Calculated properties

[r²SCAN] CuSbSnS4 (space group Imma), lead atom occupying a tin lattice site, substituted fraction x = 1/4: substitution energy = 0.40 eV
[OFR2] Bi2Sb4STe8 (space group P1), In substituting for Bi (next to 2 S and 4 Te), 1 in 4 (remark: doubtful: it includes the strain energy of another functional's geometry): substitution energy = -0.24 eV